Calculated properties

HSE06 hybrid DFT predicts that a rhodium atom occupying a carbon lattice site (Rh_C) in 4H-SiC (4H polytype, quasicubic carbon site, +1 charge state) (remark: from a small supercell, whose images affect the defect strongly) has a smallest eigenvalue of the on-site force-constant matrix of Rh of 19.5 eV/Å², an intermediate principal value of the onsite force-constant tensor Φii of the rhodium atom of 19.5 eV/Å² and a Rh self-force constant along the stiffest principal axis of 25.6 eV/Å².